Computed values

At the DFT-PBEsol level, a MgIrCoAl(1 1 0) slab (F-43m, no. 216) (16.8 Å slab) shows a surface energy of 2.11 J/m².

According to BEEF-vdW, a BaHfSe3(0 0 1) slab (Cmcm, no. 63) (5.2 Å slab) (remark: doubtful: it includes the strain energy of another functional's geometry) has a surface energy of 0.33 J/m².

At the DFT-r2SCAN level, the (100) surface of Zr4Zn2S (C2/m) (4.4 Å film) shows a surface energy of 1.84 J/m².

At the r²SCAN+rVV10 level, a RaAs2O6(10-11) slab (P-31m, no. 162) (3.5 Å slab) shows a surface energy of 0.49 J/m².